DFT results

formula  symmetry  case  functional  remark  result
triclinic Al<sub>2</sub>AgCuSe<sub>2</sub>Te<sub>2</sub>  P1  -  SG4  -  formation enthalpy -0.4 eV/atom
tetragonal SrAl<sub>2</sub>S<sub>4</sub> (strontium thioaluminate)  I422  -  DSH  -  calculated direct gap E<sub>g</sub>,dir 5.922 eV
tetragonal In<sub>2</sub>GeTe  I-42d  (001) in-plane biaxial strain of -0.8%  HISS  -  mean atomic volume 32 Å^3/atom
trigonal Ca<sub>2</sub>SrO<sub>3</sub>  P-3m1  -  PBEsol+D3(BJ)  -  calculated direct gap E<sub>g</sub>,dir 3.650 eV
tetragonal MgBaSe<sub>2</sub>  P4/mmm  -  DFT (r2SCAN)  -  mean atomic volume 30 Å^3/atom
Mg2Zn3O5  R3m  -  DFT (PBEsol)  doubtful  static dielectric constant 8
Mn2FeGe3  Cmmm  -  DFT (PBEsol)  -  calculated band gap 0.0 eV
rhombohedral MgCs<sub>2</sub>C<sub>2</sub>O<sub>6</sub>  R-3m  -  PBEsol0  doubtful: it relaxed to a cell whose proportions differ from the given one's by over 8%  calculated direct gap E<sub>g</sub>,dir 6.345 eV
tetragonal Cu<sub>3</sub>AuSc<sub>4</sub>  P4/mmm  -  HSEsol  -  DOS within ~0.2 eV of E<sub>F</sub> 0.544 states/eV per atom
cubic SnCuScMg  F-43m  -  DFT (r2SCAN)  -  room-temperature resistivity 33 micro-ohm cm
orthorhombic MgSb<sub>2</sub>  Immm  -  r2SCAN+SOC  -  DOS within ~0.2 eV of E<sub>F</sub> 0.362 states/eV per atom
trigonal IrLiRb<sub>2</sub>Br<sub>6</sub>  P-3m1  (11-20) in-plane biaxial strain of +2.4%  r2SCAN+SOC  -  calculated band gap 1.8 eV